Calculated properties

When Co diffusion along the coincidence interface of Cu(111) with N-terminated wurtzite AlN(000-1) (13:9 surface unit cells, twist angle 13.9°, in-plane strain in AlN of -2.2% and -2.2%) is calculated with RPBE (remark: the same calculation in r2SCAN missed its lab check; an idealized interface; may depend on the cell's width; the cell's two interfaces act on each other across the thin layer), the diffusion barrier of the Co interstitial or interstitialcy along [1̄01] is 0.68 eV and the diffusion barrier of the Co interstitial or interstitialcy along [12̄1] is 0.68 eV.